BaSrCu2Se2F2 (space group P4mm), holes
functional: r²SCAN+SOC
Seebeck coefficient (1e+18 cm⁻³ doping, 900 K): 726 uV/K
Seebeck coefficient (1e+19 cm⁻³ doping, 900 K): 527 uV/K
Seebeck coefficient (1e+20 cm⁻³ doping, 900 K): 330 uV/K
Seebeck coefficient (1e+21 cm⁻³ doping, 900 K): 140 uV/K

BaCaMgAsP (space group Cmc2_1, #36), valence-band holes
functional: r²SCAN+SOC
remark: The undoped crystal's own electrons and holes change the coefficient by 10 μV/K or more up to 10¹⁸ per cm³ at 900 K, and the second set's often at heavier doping and lower temperature too. Those values hang on the gap, and on giving electrons and holes the same relaxation time. r2SCAN usually makes a gap too narrow. HSE06 gives these bands a gap of 1.29 eV
Seebeck coefficient (1e+18 cm⁻³ doping, 900 K): 594 uV/K
Seebeck coefficient (1e+19 cm⁻³ doping, 900 K): 421 uV/K
Seebeck coefficient (1e+20 cm⁻³ doping, 900 K): 234 uV/K
Seebeck coefficient (1e+21 cm⁻³ doping, 900 K): 90 uV/K

La3BiO7 (space group Cmcm, #63), free carriers (electrons)
functional: r²SCAN+SOC
Seebeck coefficient (1e+18 cm⁻³ doping, 900 K): -622 uV/K
Seebeck coefficient (1e+19 cm⁻³ doping, 900 K): -424 uV/K
Seebeck coefficient (1e+20 cm⁻³ doping, 900 K): -233 uV/K
Seebeck coefficient (1e+21 cm⁻³ doping, 900 K): -80 uV/K

lithium tetrafluoroaurate (LiAuF4) (space group C2/c, #15), valence-band holes
functional: r²SCAN+SOC
remark: The holes are so heavy that they may hop rather than move in bands, which the calculation assumes
Seebeck coefficient (1e+18 cm⁻³ doping, 900 K): 852 uV/K
Seebeck coefficient (1e+19 cm⁻³ doping, 900 K): 654 uV/K
Seebeck coefficient (1e+20 cm⁻³ doping, 900 K): 455 uV/K
Seebeck coefficient (1e+21 cm⁻³ doping, 900 K): 255 uV/K

chalcopyrite CuAlSe2 (space group I-42d), electrons
functional: HSE06+SOC
Seebeck coefficient (1e+18 cm⁻³ doping, 900 K): -410 uV/K
Seebeck coefficient (1e+19 cm⁻³ doping, 900 K): -221 uV/K
Seebeck coefficient (1e+20 cm⁻³ doping, 900 K): -95 uV/K

Ca5Al2P6 (space group Pbam), holes
functional: HSE06+SOC
Seebeck coefficient (1e+18 cm⁻³ doping, 900 K): 638 uV/K
Seebeck coefficient (1e+19 cm⁻³ doping, 900 K): 459 uV/K
Seebeck coefficient (1e+20 cm⁻³ doping, 900 K): 259 uV/K
Seebeck coefficient (1e+21 cm⁻³ doping, 900 K): 48 uV/K

Cs3OCl (space group Pnma), holes
functional: HSE06+SOC
remark: The holes are so heavy that they may hop rather than move in bands, which the calculation assumes
Seebeck coefficient (1e+18 cm⁻³ doping, 900 K): 861 uV/K
Seebeck coefficient (1e+19 cm⁻³ doping, 900 K): 662 uV/K
Seebeck coefficient (1e+20 cm⁻³ doping, 900 K): 464 uV/K
Seebeck coefficient (1e+21 cm⁻³ doping, 900 K): 266 uV/K

La2Mo2O9 (space group P1), electrons
functional: r²SCAN+SOC
remark: The electrons are so heavy that they may hop rather than move in bands, which the calculation assumes
Seebeck coefficient (1e+18 cm⁻³ doping, 900 K): -762 uV/K
Seebeck coefficient (1e+19 cm⁻³ doping, 900 K): -564 uV/K
Seebeck coefficient (1e+20 cm⁻³ doping, 900 K): -365 uV/K
Seebeck coefficient (1e+21 cm⁻³ doping, 900 K): -162 uV/K